Calculated properties

With SevenNet-l3i5 (machine-learned potential), we obtain for the (0 1 0) surface plane of monoclinic GeSiC (space group Cm) (8.3 Å film) a surface energy σ of 0.8 J m-2.

With HSE, we obtain for the (0 0 1) surface plane of monoclinic Pd6Au5Ag (space group P2/m) (6.9 Å film) a work function Φ of 5.3 eV.

With OFR2, we obtain for a neutral Al vacancy (next to 4 Ag and 6 Al) in YAg5Al7 (space group C2) (26-atom cell, from the pure elements) (remark: doubtful: it includes the strain energy of another functional's geometry) an energy of formation of 0.6 eV.

Calculations on a Sn-on-In substitution (Sn_{In}) (site 1 of 4) in triclinic ordered In0.5Ga0.5P0.25As0.75 (space group P1) (1 in 8) with r²SCAN yield a lattice parameter along the a axis of 4.138 angstrom, a cell parameter along the b axis of 7.221 angstrom, a unit-cell edge length c of 13.64 angstrom, a mean dopant–neighbour distance over the 4 closest atoms of 2.640 angstrom and a ΔV_atom/V_atom of 1.042 %.